glassy InGaZnO4, O atom (bonded to 1 In and 2 Ga; 2.30 Å from the defect) at interstitial H (charge -1; as a hydroxyl; nearest metals Ga at 2.4 Å, Ga at 2.5 Å, Zn at 2.8 Å, Ga at 2.9 Å and Ga at 3.1 Å)
functional: LAK on r2SCAN geometries
remark: such values missed their lab check; a learned potential made the glass; metals trap two of the electrons, and in HSE06 such forms are almost never as stable as charge +1
quadrupole coupling C_Q of ¹⁷O: 4.09 MHz